{"formula": "Hg4SeS3", "sg": "Pm", "case": "gap: HSE06, wavelength: 589, thickness: 500", "xc": "PBE with spin-orbit coupling, by independent particles and with the shift to HSE06's gap, at 589 nm", "refractive index at 589 nm, if that lies below the direct gap with spin-orbit coupling": 2.94, "birefringence at 589 nm, if that lies below the direct gap with spin-orbit coupling": 0.567}
{"formula": "monoclinic CsRbO", "sg": "C2/m", "case": "gap: HSE06, wavelength: 589, thickness: 500", "xc": "r2SCAN with spin-orbit coupling, by independent particles and with the shift to HSE06's gap, at 589 nm", "refractive index at 589 nm, if that lies below the direct gap with spin-orbit coupling": 2.07, "birefringence at 589 nm, if that lies below the direct gap with spin-orbit coupling": 0.101}